Computed values

Q: What does r²SCAN+rVV10 give for Ca6HfSe8 [Fm-3m]?
A: The shear modulus is 33 GPa and the Young's modulus is 80 GPa.